DFT results

* InGaZnO4 (P2/m), Ga on Zn's site next to Zn on Ga's site, Ga and Zn ordered in rows, charge 0, atom: Ga with 5 O at 1.86 to 2.09 Å, part of the defect: HSE06 ΔSCF on r2SCAN geometries (remark: such values missed their lab check, which had only other elements) Ga 2p core-level shift relative to the perfect crystal 0.14 eV